First-principles data

Crystal  Space group  Theory  Remark  ρ<sub>0</sub> per at.% excess Ru (dilute limit, Ru_Al antisite, Wyckoff position 2a) [micro-ohm cm]  off-stoichiometry residual resistivity coefficient per at.% Al excess, for Al atoms occupying Ru sites at low defect concentration [micro-ohm cm]
Al<sub>3</sub>Ru<sub>2</sub>  I4/mmm  RPBE + defect scattering theory  not checked against measurements  61.3  44.7